Simulation summary

A sheet of Hf3TiS4Se4 (Cm) (1 layer) was studied in r²SCAN+rVV10, where its hole effective mass (harmonic mean over directions) equals 0.197 m_0.

Within r²SCAN+rVV10, orthorhombic HfSi₃O₈ (Immm) is found to have a CBM effective mass of 0.84 m_0.